First-principles data

| Crystal | Space group | Method | Result |
|---|---|---|---|
| YFe4As12 | Im-3 | r2SCAN | DOS at E$_{F}$ 0.30 per eV per atom |
| Nb$_{4}$Rh$_{5}$Zn | P4/mmm | r2SCAN | plasma frequency 6.24 eV; Fermi-surface rms average of v$_{F}$ 5.44 ×10⁵ m/s; bulk resistivity × electron mean free path 7.26 ×10⁻¹⁶ Ω m²; ω$_{p}$,min 5.43 eV; largest principal plasma frequency 6.60 eV; ρλ product along the best axis 6.39 ×10⁻¹⁶ Ω m² |
| Pb$_{3}$PoO$_{4}$Br$_{2}$ | Amm2 | r2SCAN | computed E$_{gap}$ 2.09 eV |
| Tl$_{2}$Cu$_{3}$AcF$_{12}$ | R$\bar{3}$m | HSE06 | computed bandgap E$_{g}$ for a single spin orientation 6.19 eV |